(101)-oriented α-cristobalite SiO₂ with 4.9 single surface silanol groups per square nanometer, etch step (*O)SnF3 + H2O(g) → *OH + SnF3(OH)(g) (H2O breaking the last Sn-O back bond; once the site has reacted with 2 HF; Sn in place of the reacting Si atom; the site also has a dative bond to *OH), in-plane cell area of 1.63 nm²
functional: HSE06-D3(BJ)//r2SCAN+rVV10
remark: other bonds change too
calculated gap of the thin slab with its surface states (after the step, with any gaseous product gone): 7.25 eV
highest occupied level of the slab (after the step, with any gaseous product gone, relative to vacuum): -8.52 eV
lowest unoccupied level of the slab (after the step, with any gaseous product gone, relative to vacuum): -1.27 eV

β-Si3N4(0001) with 6.0 NH2 and 6.0 NH per nm², etch step (*N)2(*NH)Si(CH3) + H2O(g) → (*N)2(*NH)Si(OH) + CH4(g) (H2O replacing CH3), 1.50 nm² cell
functional: HSE06-D3(BJ)//r2SCAN+rVV10
remark: the saddle may be that of another motion
calculated gap of the thin slab with its surface states (at the transition state): 3.04 eV

H-covered Ge(110) with one adatom bound to each topmost Ge, etch step Cl2(g) → Cl (on a further Ge) + Cl (on the site's own Ge), with the surface's Ge-Ge and Ge-Ge parted, and Ge-H formed (the first reaction of Cl2 near the Ge-Ge chain bond of (*Ge)(*GeH)2GeH), in-plane cell area of 1.36 nm²
functional: HSE06-D3(BJ)//r2SCAN+rVV10
remark: its k-points omit Γ, so the gap may be too wide
calculated gap of the thin slab with its surface states (before the step): 2.47 eV
highest occupied level of the slab (before the step, relative to vacuum): -5.14 eV
lowest unoccupied level of the slab (before the step, relative to vacuum): -2.67 eV
calculated gap of the thin slab with its surface states (at the transition state): 1.38 eV
calculated gap of the thin slab with its surface states (with the products adsorbed): 1.65 eV

hydroxylated α-Al₂O₃(0001) with 15.3 bridging OH per nm², reaction O-H* + BEt3 → O-BEt2* + C2H6 (first ligand exchange), simulation cell of area 1.37 nm²
functional: r2SCAN+rVV10
calculated gap of the thin slab with its surface states (before the step): 4.97 eV

hydrogen-passivated Si₀.₅Ge₀.₅(100)-2×1 surface with a single H bonded to every dimer atom, etch step (*Ge)(*Si)Ge(OH)2 + H2O(g) → (*Si)Ge(OH)3 + *GeH (H2O breaking the Ge-Ge back bond; once the site has reacted with 1 H2O), the Ge atom with initial neighbours O 1.79 Å, O 1.80 Å, Si 2.40 Å, Ge 2.44 Å, cleaving its 2.44 Å bond, 1.22 nm² slab cell
functional: HSE06-D3(BJ)//r2SCAN+rVV10
remark: its k-points omit Γ, so the gap may be too wide; one random arrangement of the alloy
calculated gap of the thin slab with its surface states (before the step): 2.09 eV
highest occupied level of the slab (before the step, relative to vacuum): -5.30 eV
lowest unoccupied level of the slab (before the step, relative to vacuum): -3.21 eV
calculated gap of the thin slab with its surface states (at the transition state): 1.94 eV
calculated gap of the thin slab with its surface states (with the products adsorbed): 2.21 eV

a-Si₂N₂O (1.7 NH₂ nm⁻², 3.4 OH nm⁻², 3.4 NH nm⁻²), etch step (*N)(*O)2Si(NH2) + HCl(g) → (*O)2SiCl(NH2) + *NH (HCl breaking the Si-N back bond), at the Si atom initially bonded to two O (1.63, 1.64 Å) and two N (1.71, 1.72 Å), 1.72 Å bond cleaved, 1.18 nm² surface cell
functional: HSE06-D3(BJ)//r2SCAN+rVV10
remark: its edge-sharing tetrahedra may be unusually reactive; one patch of a glass that a learned potential made; one site of one small amorphous model; the surface is metastable, as it has a lower form
calculated gap of the thin slab with its surface states (with the products adsorbed): 5.22 eV